{"formula": "amorphous GaF3", "case": "reaction Ga(C2H5)3* → Ga vacancy + Ga(C2H5)3(g) at a top Ga atom (originally bonded to 5 F), 1.39 nm² cell", "xc": "HSE06-D3(BJ)//r2SCAN+rVV10", "remark": "not checked against measurements; a state may be metastable; one site of one small amorphous model", "desorption energy of the etch product [eV]": 2.15}